## bismuth chloride BiCl3, free-standing 2D crystal, +2.4% biaxial strain in its plane
HSE06@PBE results
ionization energy: 8.3 eV

## manganese antimonide MnSb (space group F-43m, #216)
PBEsol results
electronic DOS in a window of about ±0.4 eV centered on the Fermi energy: 0.624 states/eV per atom
spin polarization near the Fermi level: 19.12 %
maximum local spin moment: 3.814 μ_B
E − E(P63/mmc): 597.7 meV/atom
experimental value: MnSb (P63/mmc): ordered moment = 3.3 μB (powder, for Mn, 293 K, form factor extrapolated to H = 0, neutron diffraction)